Ta5V5N12 [P321] by WC (remark: doubtful: it includes the strain energy of another functional's geometry) → ΔHf -1.5 eV atom⁻¹